DFT results

Calculations on P6_3mc AlN with a substitutional Te_N concentration of 6.7×10²⁰ cm⁻³ (1.39% of N sites) (neutral-dopant supercell, cell held at the pristine r2SCAN lattice, mirror-only site symmetry, spin-orbit coupling omitted) with LAK on r2SCAN geometries (remark: not checked against measurements; other states lie between the host-like edges) yield a computed eigenvalue gap between occupied and empty bands of the doped system on the k-mesh used of 1.297 eV. Calculations on P-substituted β-Ga2O3 (C2/m, P on Ga sites, P/(P+Ga) = 8.33 at.%, 3.2×10²¹ cm⁻³) (dopants: neutral and periodic, site neighbors: 4 O, lattice: undoped r2SCAN, site symmetry: m, SOC: off) with r²SCAN (remark: not checked against measurements; another form is close in energy, and other methods may prefer it) yield a computed eigenvalue gap between occupied and empty bands of the doped system on the k-mesh used of 1.475 eV.